DFT results

* a-Ga-Zn-O (cation ratio Ga:Zn = 5:1), Ga atom (with a share of the trapped electrons; neighbours O at 1.86, 1.90 and 1.97 Å; nearest metal Zn at 2.46 Å; 3.35 Å from the defect) at interstitial H (charge -1; as a hydroxyl; nearest metals Ga at 2.3 Å, Zn at 2.8 Å, Ga at 3.0 Å, Ga at 3.1 Å and Ga at 3.1 Å): LAK on r2SCAN geometries (remark: such values missed their lab check; a learned potential made the glass; metals trap two of the electrons, and in HSE06 such forms are almost never as stable as charge +1) ⁷¹Ga quadrupole coupling C_Q (eQV_zz/h) -28.6 MHz, electric field gradient asymmetry parameter 0.73
* hafnia in Pca21, Si replacing Hf (Si_Hf), charge +1, spin 1/2, about C1 symmetry, nucleus: Hf with 7 O at 2.00 to 2.72 Å, 2.72 Å from the atom with the most spin: r2SCAN on HSE06 geometries (remark: the electron may be partly the host's own) spin-up minus spin-down electron count in the atom's Voronoi cell -0.003 electrons
* gaseous GaH2(NMe2), name: (dimethylamido)dihydridogallium: binary-encounter-Bethe (BEB) theory on Hartree-Fock orbitals with an ωB97M-V threshold (remark: not checked against measurements) total electron-impact ionization cross section at the peak 11.5 Å², incident electron energy at maximum ionization cross section 74 eV
* aluminum in Fm-3m, isolated [110] nanowire with a diameter of 1.47 nm, made, 30 atoms/cell: RPBE on rescaled r2SCAN geometries (remark: this method missed its lab check on elements' work functions) electron work function 4.10 eV